First-principles data

F-terminated Ge(100)-(2×1) (one F per dimer atom), etch step (*Ge)GeF3 + HCl(g) → *GeH + GeClF3(g) (HCl breaking the last Ge-Ge back bond; once the site has reacted with 2 F2), simulation cell of 1.28 nm² | rev-vdW-DF2//r2SCAN+rVV10 (remark: not checked against measurements; a better way to the gas may need less; may include the relief of strain in an etched pit; other bonds change too) | desorption energy of the gas-phase product: 0.51 eV